compound & space group & theory & remark & enthalpy of formation [eV/atom] \\
\hline
Bi4O3Te3 & R3m & r2SCAN+D4 & doubtful: it includes the strain energy of another functional's geometry & -0.56 \\
Pt3Pd4Sn & C2/m, No. 12 & r2SCAN+rVV10 & doubtful: it includes the strain energy of another functional's geometry & -0.25 \\
C18H8N4O2 & C2/m, No. 12 & r2SCAN+D3(BJ)-ATM & - & -0.07 \\
TaNb4 & I4/m, No. 87 & HSE & doubtful: it includes the strain energy of another functional's geometry & 0.00 \\
PuGa & Pm-3m & GGA-PBEsol & doubtful & -0.37 \\
SnGeSSe & P2/m & HSE & doubtful: it includes the strain energy of another functional's geometry & -0.22 \\
Sr2ZnAsSb & Cmc21, No. 36 & PBEsol+D3 & doubtful: it includes the strain energy of another functional's geometry & -0.92 \\
CoAu2CuSn4 & P3m1, No. 156 & r²SCAN & - & -0.04 \\
MgCdZn2S4 & R3m & HSE & doubtful: it includes the strain energy of another functional's geometry & -1.02 \\
SnGe3Te4 & R-3m, No. 166 & GGA-PBEsol & - & -0.13 \\
C25H23NSe & C2, No. 5 & r2SCAN+D3(BJ) & doubtful: it includes the strain energy of another functional's geometry & -0.05 \\
CaMnCl6 & R-3, No. 148 & GGA-PBEsol & - & -1.42 \\
Nb2AlN & P63/mmc, No. 194 & r²SCAN & - & -0.83 \\
FrKScAgCl6 & F-43m, No. 216 & TM & - & -1.88 \\
CoPdSe3 & R3c, No. 161 & TM & doubtful: it includes the strain energy of another functional's geometry & -0.24 \\
PtTa2O6 & P42/mnm, No. 136 & GGA-PBEsol & - & -2.14 \\
GeSnC2 & P3m1, No. 156 & r²SCAN & - & 0.77 \\
BaCaBi & P4/nmm & mBEEF & - & -0.79 \\
VMoS2Se2 & C2/m, No. 12 & rev-vdW-DF2 & - & -0.75 \\
Sn2As3O10 & Cm, No. 8 & LDA & doubtful: it includes the strain energy of another functional's geometry & -1.34 \\
W3NbAl2N2 & P3m1, No. 156 & r²SCAN & - & -0.23 \\
Y6ScInN8 & C2/m, No. 12 & GGA-PBEsol & - & -1.64 \\
C10H7I2NO3S & P-1, No. 2 & SevenNet-0+D3(BJ) (machine-learned potential) & doubtful: it relaxed to a cell whose proportions differ from the given one's by over 8% & -0.28 \\
MgNi2Zn3Si2 & P3m1, No. 156 & r²SCAN & - & -0.24 \\